Calculated properties

Compound, Space group, Case, Theory, Remark, Result
Y3Zn7Ga4, C2/m, interstitial Ar, r²SCAN, -, volume that one added Ar atom takes up 48.1 Å³; change of the cell's net moment with one Ar atom added 0.00 μB
O8SiZr3, "I-42m, #121", argon at an interstitial site, r²SCAN, with one O atom pushed out of its site, volume that one added Ar atom takes up 15.5 Å³
AuPt7, "Fm-3m, #225", argon at an interstitial site, r²SCAN, -, volume that one added Ar atom takes up 56.6 Å³; change of the cell's net moment with one Ar atom added 0.00 μB
ordered Hg0.75Zn0.25Se, "I-42m, #121", argon at an interstitial site, r²SCAN+rVV10, -, volume that one added Ar atom takes up 18.2 Å³; change of the cell's net moment with one Ar atom added 0.00 μB